* GeTiO4 (Cmmm), with the lattice vectors of GeSiO4: GW (G₀W₀@LDA) calculated minimum direct energy gap 3.420 eV